Simulation summary

Calculations on a nearest-neighbor Ni_i–Al_Si pair in c-Si (charge 0, spin 1/2, about Cs symmetry, nucleus: Ni with 5 Si at 2.31 to 2.38 Å and 1 Al at 2.36 Å, part of the defect and with the most spin) with HSE06 hybrid DFT (remark: transition-metal guests' couplings missed their lab check; much of the isotropic part may be the PAW potential's error; the orbital term is left out, and may be large) yield an isotropic ⁶¹Ni hyperfine interaction of 58.8 MHz. With DD-PBE0 on HSE06 geometries, we obtain for interstitial Ni in 4H-SiC [P63mc] (4H polytype, charge +2, spin 1, about C3v symmetry, nucleus: Ni with 6 C at 2.08 to 2.26 Å and 6 Si at 2.15 to 2.56 Å, part of the defect and with the most spin) (remark: transition-metal guests' couplings missed their lab check; much of the isotropic part may be the PAW potential's error; the orbital term is left out, and may be large) an isotropic ⁶¹Ni hyperfine interaction of 52.0 MHz.